Computed values

HSE06 on r²SCAN+rVV10 geometries predicts that P21/c Hf₀.₅Zr₀.₅O₂ (coherent with the (001) plane of the polar phase at +1% biaxial strain, in its own most stable orientation, one SQS supercell (Hf₁₆Zr₁₆O₆₄)) (remark: not checked against measurements) has a highest occupied level relative to that of the polar Pca2_1 film, aligned at the anions of -0.05 eV and a conduction-band-minimum shift from the polar Pca21 film's value, anion-aligned of -0.32 eV. HSE06 on r²SCAN+rVV10 geometries predicts that Mg-doped polar orthorhombic Hf₀.₅Zr₀.₅O₂ (Pca2₁) with Mg on 3.12% of cation sites and charge-compensating vacancies on 1.56% of O sites (coherent with the (001) plane of the polar phase at 0% biaxial strain, in its own most stable orientation, one SQS supercell (Zr₁₆Hf₁₅MgO₆₃)) (remark: not checked against measurements) has a highest occupied level relative to that of the polar Pca2_1 film, aligned at the anions of 0.00 eV and a conduction-band-minimum shift from the polar Pca21 film's value, anion-aligned of 0.00 eV. HSE06 on r²SCAN+rVV10 geometries gives tetragonal (P42/nmc) Hf₀.₅Zr₀.₅O₂ doped with 6.25 at.% Ti (cation basis) (coherent with the (001) plane of the polar phase at -1% biaxial strain, in its own most stable orientation, one SQS supercell (Hf₁₅Zr₁₅Ti₂O₆₄)) (remark: not checked against measurements) a highest occupied level relative to that of the polar Pca2_1 film, aligned at the anions of -0.13 eV and a conduction-band-minimum shift from the polar Pca21 film's value, anion-aligned of 0.31 eV. HSE06 on r²SCAN+rVV10 geometries gives tetragonal (P42/nmc) Hf₀.₅Zr₀.₅O₂ doped with 6.25 at.% Ge (cation basis) (coherent with the (001) plane of the polar phase at -2% biaxial strain, in its own most stable orientation, one SQS supercell (Hf₁₅Zr₁₅Ge₂O₆₄)) (remark: not checked against measurements) a highest occupied level relative to that of the polar Pca2_1 film, aligned at the anions of -0.11 eV and a conduction-band-minimum shift from the polar Pca21 film's value, anion-aligned of 0.31 eV.